Crystal	Case	Theory	Remark	E − E(C on surface) [eV]
C absorbed interstitially below the TiN(100) surface	1.4 carbon atoms per nm², in the most stable of the sites lying up to 2.15 Å under the surface	RPBE on rescaled rev-vdW-DF2 geometries	the same calculation in rev-vdW-DF2 missed its lab check on pure metals; a host atom moved far off its site; reference state: run without spin, though it may be magnetic	-0.88